HfO4Zr [P-4m2] was studied in SCAN, where its theoretical energy band gap equals 4.88 eV. A sheet of MoSe2 was studied in HSE, where its theoretical energy band gap equals 2.06 eV. Within HSE, a sheet of AlBP2 is found to have a theoretical energy band gap of 2.35 eV. Within GGA-PBE, an isolated sheet of MoPtS4 is found to have a theoretical energy band gap of 0.00 eV. Within r²SCAN, AgCu [P4/mmm] (+3% [001] uniaxial strain, lateral dimensions fixed) is found to have a theoretical energy band gap of 0.00 eV. Ni3Ru [Pmmn] was studied in TPSS, where its theoretical energy band gap equals 0.00 eV. Within HSE, MoSSeTe2W [P3m1] is found to have a theoretical energy band gap of 0.97 eV. GeWO5 [I4mm] (on the lattice of SnWO5) was studied in HSE06@PBE, where its theoretical energy band gap equals 2.74 eV.